RPBE gives adsorbed SiH3Cl on clean TiN(100) (associative (non-dissociative) adsorption at 0.86 nm⁻²) (remark: the program warned about an electronic state; at best metastable, as a reacted form is lower in r2SCAN+rVV10) a minimum H-Ti distance between adsorbate H and surface Ti of 2.02 Å.